Computed values

At the Stillinger-Weber (force field) level, rhombohedral HgZn3S3Se (R3m) (remark: without LO-TO splitting) shows a highest-frequency Γ mode without LO–TO splitting of 456 cm-1.
According to PET-OMat-S (machine-learned potential), HfAuIn (I4/mmm) (remark: without LO-TO splitting) has a highest-frequency Γ mode without LO–TO splitting of 174 cm-1.
According to PET-OMAD-S (machine-learned potential), monoclinic BaHfWN4 (P21/m) (remark: without LO-TO splitting) has a highest-frequency Γ mode without LO–TO splitting of 964 cm-1.
At the DFT (PBEsol) level, trigonal Ru2BiO6 (P-31m) (remark: without LO-TO splitting) shows a highest-frequency Γ mode without LO–TO splitting of 590 cm-1.
At the PET-MAD-S 1.6 (machine-learned potential) level, tetragonal Pt3AuZn2 (P4/mmm) (remark: without LO-TO splitting) shows a highest-frequency Γ mode without LO–TO splitting of 223 cm-1.
According to MACE-MPA-0 (machine-learned potential), trigonal HgAlSCl (P3m1) (remark: without LO-TO splitting) has a highest-frequency Γ mode without LO–TO splitting of 571 cm-1.
According to SevenNet-0 (machine-learned potential), trigonal BaMgZn2Ga2 (P-3m1) (remark: without LO-TO splitting) has a highest-frequency Γ mode without LO–TO splitting of 148 cm-1.
According to PET-MAD-S 1.6 (machine-learned potential), tetragonal ScTe4 (P4/mcc) (remark: without LO-TO splitting) has a highest-frequency Γ mode without LO–TO splitting of 214 cm-1.
At the rVV10 level, monoclinic MgSn3O4 (C2/m) (remark: without LO-TO splitting) shows a highest-frequency Γ mode without LO–TO splitting of 543 cm-1.
At the DFT (PBEsol) level, hexagonal Ti3ZnN (P63/mmc) (remark: without LO-TO splitting) shows a highest-frequency Γ mode without LO–TO splitting of 823 cm-1.
At the PET-OMAD-S (machine-learned potential) level, tetragonal Hf4TiZn5 (P4/mmm) (remark: without LO-TO splitting) shows a highest-frequency Γ mode without LO–TO splitting of 232 cm-1.
At the DFT (PBEsol) level, rhombohedral InCrO3 (R-3) (remark: without LO-TO splitting) shows a highest-frequency Γ mode without LO–TO splitting of 613 cm-1.
According to DFT (PBEsol), cubic Ti2NbIn (Fm-3m) (remark: without LO-TO splitting) has a highest-frequency Γ mode without LO–TO splitting of 245 cm-1.
According to DFT (PBEsol), hexagonal Ti4C2SSe (P-6m2) (remark: without LO-TO splitting) has a highest-frequency Γ mode without LO–TO splitting of 619 cm-1.
At the DFT (PBEsol) level, Nb2NiGe2 (C2/m) (remark: without LO-TO splitting) shows a highest-frequency Γ mode without LO–TO splitting of 331 cm-1.
At the PET-OMAD-S (machine-learned potential) level, monoclinic Y2PtGa2 (C2/m) (remark: without LO-TO splitting) shows a highest-frequency Γ mode without LO–TO splitting of 218 cm-1.